Computed values

Compound & Space group & System & Method & Remark & Result \\
\hline
B1-MgO/B1-BeO (111) superlattice & - & 3 and 1 cation planes in turn, stress-free, space group C2/m, pseudocubic axes a ≤ b ≤ c & PBEsol on r2SCAN+rVV10 geometries & this method missed its lab check; the rock-salt cell is probably only metastable & ε$_∞$ along a 3.13; clamped-ion permittivity along the b axis 3.17; electronic (ion-clamped) permittivity along c 3.17 \\
dried amorphous SiO2, with strained, exposed Si and 1.4 free OH per nm² & - & reaction SiH3Cl → SiH3* + Cl* (opening one of the surface's Si-O bonds), 1.45 nm² cell, gas at 10 Pa & transition-state theory on rev-vdW-DF2//r2SCAN+rVV10 & this method missed its lab check on sticking probabilities; an unconfirmed saddle; one patch of a glass that a learned potential made; the slab has a lower form; with estimated vibrations & Arrhenius activation energy of the reaction from the adsorbed state at 250 °C 0.30 eV; log10(k/s⁻¹) from the adsorbed state at 250 °C 9.0; lg(k$_{rev}$/s⁻¹), T = 250 °C 2.4; log10 of forward reaction events per site per second at 250 °C, disregarding the reverse reaction 0.7 \\
RhAl & Pm-3m & free-standing 1.33 nm diameter [111] nanowire, 54 atoms per repeat, as Al27Rh27 & r²SCAN & - & average bond length change upon relaxation from the ideal cut -0.9 %; maximum transverse internuclear separation d$_{max}$ in the wire 11.9 angstrom \\
zinc-blende BP & - & tungsten at the boron position, charge +1, 2 unpaired electrons, no free-carrier scattering, 1e20 defects/cm³ & HSE06 (partly with r2SCAN force constants) + T-matrix and Boltzmann transport & the same calculation in r2SCAN missed its lab check on dopants that give free carriers; leaves out scattering by the defect's spin or reorientation; from a small supercell, whose images affect the defect strongly & lattice thermal conductivity at room temperature with a boundary scattering length of 20 nm 25.3 W/(m K); lattice thermal conductivity at room temperature with a boundary scattering length of 100 nm 51.7 W/(m K); lattice thermal conductivity at room temperature with a boundary scattering length of 1000 nm 76.7 W/(m K) \\
reaction cyclo[CH(CH(CH3)2)CH2CH2CH(CH3)CH2CH2]* → cyclo[C(CH(CH3)2)CH2CH2CH(CH3)CH2CH2]* + H* on Ru(10-15) & - & - & RPBE//rev-vdW-DF2 & - & apparent activation energy relative to the gas-phase reactant 1.45 eV \\
gas-phase reaction e + MoF$_3$(NH$_2$) → NH$_2$⁺ + MoF$_3$ + 2e & - & - & B2GP-PLYP-D3(BJ)//ωB97X-D3(BJ) & not checked against measurements & reaction threshold energy from thermochemistry at 0 K 14.00 eV \\
Si(111) with a full monolayer of Cl, one bound to each top Si atom & - & surface Si atom (bonded to Cl and 3 Si; 2.1 Å below the surface's top heavy atom; one of 9 alike) & PBEsol ΔSCF on r2SCAN+rVV10 geometries & - & Si 2p3/2 photoelectron peak position on a vacuum-referenced binding-energy scale calibrated with one experimental line 105.85 eV; ΔE$_B$(Si 2p3/2) relative to the substrate line 0.71 eV \\
Si$_{40}$O$_{70}$ model of amorphous SiOₓ with x = 1.75 & - & reaction Si-O + H2O → Si-OH + H-O of one molecule with one Si-O bond, at one 1.62 Å bond picked as typical, with the attacked Si bonded to 4 O, and the leaving O to 2 Si at an angle of 127° to the bond & r2SCAN+rVV10 & this method missed its lab check on reaction energies; the glass is a bond-switching model & reaction energy ΔE referenced to the isolated molecule and the bare glass, negative if favorable 0.53 eV \\
monoclinic ZrO$_2$ & P2$_1$/c, #14 & copper at the zirconium position, charge +2, spin 3/2, about C1 symmetry, nucleus: O with 3 Zr at 2.09 to 2.16 Å, 3.93 Å from the atom with the most spin & r2SCAN on HSE06 geometries & a lower, rearranged state exists; the ground state is unsure & ∫(ρ↑ − ρ↓) dV over the atom's Voronoi cell 0.080 electrons \\
one N atom replacing one O atom in amorphous Ga-Zn oxide (Ga:Zn atomic ratio 5:1) & - & at an O site originally bonded to Ga at 1.85 Å, Ga at 1.85 Å, Ga at 1.89 Å & HSE & a learned potential made the glass; not checked against measurements, and a related check on crystals missed; a single hole may be bound too weakly; one site in one model & (+1/0) defect level below the bottom of the conduction band 0.66 eV; (0/−1) defect level below the bottom of the conduction band 1.81 eV; (+1/0) defect level above the top of the valence band 2.84 eV; (0/−1) defect level above the top of the valence band 1.69 eV \\
HCOOH on the Ge(100)-(2×1):H surface, one H on every dimer atom & - & coverage 0.78 per nm², intact & r2SCAN+rVV10 & not checked against measurements & energy of adsorption, negative when adsorption is favorable -0.34 eV \\
gas-phase reaction [AlH2Et]2 → 2 AlH2Et & - & - & ωB97M(2)//PBE0-D3(BJ) & not checked against measurements & enthalpy of dissociation at 298 K 143.9 kJ/mol \\
fcc Cu Σ9 (221)[1-10] symmetrical tilt grain boundary with Ag impurity & - & substituting for Cu 1.6 Å from the boundary plane, one solute atom per 0.77 nm² & r²SCAN & this method missed its lab check & E$_{seg}$ relative to a substitutional site in bulk Cu (negative if bound) -0.21 eV \\
gas-phase dissociative electron attachment e⁻ + Sn(SMe)4 → Sn(SMe)3 + SMe⁻ & - & - & B2GP-PLYP-D3(BJ)//ωB97X-D3(BJ) & not checked against measurements & reaction threshold energy from thermochemistry at 0 K 1.08 eV \\
substitutional Sn on the Si site in freestanding MoSi$_2$N$_4$ monolayer & - & - & r2SCAN+rVV10 & an unsure charge correction; such values missed their lab check & (−1/−2) defect level above the top of the valence band 1.54 eV; (−1/−2) defect level below the bottom of the conduction band 0.37 eV; (-1/-2) charge transition level relative to the vacuum level -3.94 eV \\
rutile GeO$_2$ & P4$_2$/mnm, #136 & nitrogen-vacancy pair (N$_{O}$–Va$_{O}$), charge +1, atom: Ge with 4 O at 1.78 to 1.92 Å and 1 N at 1.79 Å, 1.8 Å from the defect & HSE06 ΔSCF on r2SCAN geometries & such values missed their lab check & change in germanium 2p binding energy from its perfect-crystal value 0.22 eV \\
gaseous SiS & - & name: silicon monosulfide & B2GP-PLYP-D3(BJ)//ωB97X-D3(BJ) & - & IP_vert 10.38 eV; adiabatic ionisation energy 10.28 eV \\
180° domain wall on the (11-20) plane in wurtzite CuI & - & the armchair inversion boundary, at -3% biaxial strain across the polar axis & r²SCAN & not checked against measurements & polarization change across the domain wall 57.2 μC/cm2 \\
bare C54-phase TiSi$_2$(001) & - & full inhibitor layer of aniline (bound by aniline → C6H6N* + H*), 1.57 nm² cell, 4.5 molecules per nm² & r2SCAN+rVV10 & this method missed its lab check on layers' densities and losses; the full layer is bonded otherwise than a lone molecule; the slab has a lower form & average ΔE of reaction per molecule -1.41 eV; reaction energy of putting back the most weakly held molecule -1.07 eV \\
gaseous WFCl3⁻ & - & quartet, anion of: trichlorofluorotungsten & PBE0-D3(BJ)//ωB97X-D3(BJ) & the doublet is spin-contaminated, so the true gap may differ much & ΔE$_{elec}$ (doublet − quartet) 0.40 eV \\
gaseous SiI(NMe2) & - & name: (dimethylamido)iodosilicon & ωB97M-V//ωB97X-D3(BJ) & not checked against measurements & IP_vert 8.60 eV; adiabatic ionisation energy 8.30 eV; E(neutral) − E(anion) with both at the neutral equilibrium geometry 0.06 eV; electron affinity E(optimized neutral) − E(optimized anion) 0.62 eV; anion vertical detachment energy 1.37 eV \\
CoSi$_2$ & Fm-3m, #225 & fluorite-type structure, in tension along [100], other stresses relaxed & RPBE & the same calculation in r2SCAN missed its lab check; in r2SCAN an instability sets in before the peak & ideal tensile strength (first maximum of the true stress) 34.9 GPa \\
amorphous In-Ga-Zn-O (In:Ga:Zn = 3:1:2) & - & O atom (bonded to 3 In and 1 Zn; 3.95 Å from the defect) at an O vacancy holding one H (charge +1; as H on metal; the missing O was bonded to 2 In, 1 Ga and 1 Zn; nearest metals In at 2.0 Å, In at 2.2 Å, Ga at 2.3 Å, Zn at 2.9 Å and Ga at 3.3 Å) & HSE06 on r2SCAN geometries & such values missed their lab check; a learned potential made the glass & ¹⁷O NMR quadrupolar coupling parameter C_Q 1.39 MHz \\
wurtzite AlN with Y on 33.3% of the cation sites & - & (0001) film at +1% biaxial strain, one quasi-random Al32Y16N48 cell & r²SCAN & not checked against measurements & a-axis lattice constant 3.384 angstrom; c lattice parameter 5.127 angstrom \\
amorphous In-Ga-Zn-O (In:Ga:Zn = 1:2:1) & - & O atom (neighbours Ga at 1.85 Å (which has 4 O), Zn at 1.90 Å (4 O), Zn at 1.97 Å (5 O)), defect-free, quenched sample 3, 1 eV broadening, energy scale calibrated to ZnO's measured peak & r2SCAN with a full core hole & such values missed their lab check; a learned potential made the glass & oxygen K-edge photoabsorption onset (defined by σ reaching 0.25 Mb) 532.06 eV; O K-edge XAS intensity-weighted average energy (IWAE, 528–548 eV) 538.54 eV; energy position of peak 1 of 2 in the O K-edge X-ray absorption near-edge structure 534.5 eV; position of the 2nd of 2 oxygen K-edge absorption peaks 540.0 eV \\
a-Si$_3$N$_4$ with an areal density of 4.3 per nm² for NH$_2$ and 4.3 per nm² for NH & - & reaction Mo(CO)6 → MoC6O6(NH2)* (in which the surface's Si-N bond parts, with what it took from the surface in brackets) at a full inhibitor layer of HCOOH (bound by HCOOH + NH2* → CHO2* + NH3; 4.3 per nm²), less one molecule per cell,, 1.16 nm² cell, gas at 10 Pa & transition-state theory on r2SCAN+rVV10 & not checked against measurements; an unconfirmed saddle; its edge-sharing tetrahedra may be unusually reactive; one patch of a glass that a learned potential made; the slab has a lower form; with estimated vibrations & log10 of the frequency factor for reaction of the adsorbed molecule in s⁻¹ at 250 °C 10.6; log10(k/s⁻¹) from the adsorbed state at 250 °C -2.6 \\
B2 PdCu & Pm-3m, #221 & (001) top surface, current in that plane and perpendicular to [100], single crystal with fully diffuse surfaces & r2SCAN + a Boltzmann size-effect model & not checked against measurements; its bulk resistivity comes from a calculation that missed its lab check & electrical resistivity at T = 295 K for a square cross-section interconnect line with 5 nm width 30.4 uOhm cm; electrical resistivity at T = 295 K for a square cross-section interconnect line with 10 nm width 17.8 uOhm cm; electrical resistivity at T = 295 K for a square cross-section interconnect line with 20 nm width 11.0 uOhm cm \\
reaction Al(C2H5)2(EtCp)* → Al(C2H5)2* + (EtCp)* on Al/Ni-terminated NiAl(110) & - & - & RPBE//rev-vdW-DF2 & only an estimate, as no saddle converged & apparent activation energy relative to the gas-phase reactant 1.09 eV \\
one W atom on free-standing monolayer 1H-NbS2 with one S vacancy in the upper face & - & - & rev-vdW-DF2 & not checked against measurements; a trap on the path costs more to leave; from below, a trap on the path costs more to leave & crossing barrier from the upper face to the lower face, with the landed adatom as initial state 1.17 eV; E$_a$ for penetration of the sheet from below, from the landing site 1.23 eV \\
bare NiSi(010) slab cut from the Pnma cell with b as its shortest edge & - & HfCl4 adsorbed on a full inhibitor layer of butanethiol (bound by BuSH → C4H9S* + H*; 4.4 per nm²), 1.13 nm² cell & r2SCAN+rVV10 & not checked against measurements; the slab has a lower form & adsorption energy for molecular (undissociated) adsorption, negative if favourable -0.62 eV \\
gaseous tert-butanethiol (tBuSH) & - & S atom (bonded to H and C), isolated molecule & PBEsol ΔSCF on r2SCAN+rVV10 geometries & - & S 2p3/2 photoelectron peak position on a vacuum-referenced binding-energy scale calibrated with one experimental line 168.80 eV; S 2p3/2 binding energy shift relative to S bonded to 2 H in gas-phase H$_2$S -1.40 eV \\
neutral He atom interacting with a neutral W atom in vacuum & - & lowest electronic state found, head-on collision, by centre-of-mass energy & scalar-relativistic PBE0 & not checked against measurements; lacks spin-orbit coupling, which matters here & distance of closest approach r$_0$ at E = 1 eV 1.812 angstrom; distance of closest approach r$_0$ at E = 3 eV 1.456 angstrom; distance of closest approach r$_0$ at E = 10 eV 1.165 angstrom; distance of closest approach r$_0$ at E = 30 eV 0.923 angstrom; distance of closest approach r$_0$ at E = 100 eV 0.667 angstrom \\